Calculated properties

formula, symmetry, system, method, result
TiBrCl, No. 129, "(100) face, slab thickness = 4.6 Å", DFT (PBE), γ_surf 0.13 J/m²
potassium chloroplatinite, No. 123, "V(K)× center, cell size N_atoms = 28", WC, total spin magnetic moment of the cell 0.987 μB; maximum spin magnetic moment on a single atom 0.141 μB